Computed values

4H-ZnS, -0.5% uniaxial strain along [0001] by BEEF-vdW => energy relative to the unstrained cell 0.230 meV/atom, uniaxial stress, positive in tension -0.567 GPa
Mg2LaZnP3 [P63/mmc] by PBEsol (remark: without LO-TO splitting) => top optical phonon 416 cm-1
Pd2RbCs3Te4 [No. 5] by SCAN (remark: doubtful: it includes the strain energy of another functional's geometry) => energy of mixing from Cs2PdTe2 and Rb2PdTe2 in the Immm structure 3.413 meV/atom
Cu2MgBaSi2 [No. 164] by r2SCAN => resistivity from phonons at 300 K (in the basal plane) 21.42 μΩ cm, resistivity from phonons at 300 K (along c) 46.36 μΩ cm, electron-phonon coupling constant λ 0.566, electrons' mean free path at 300 K 6.239 nm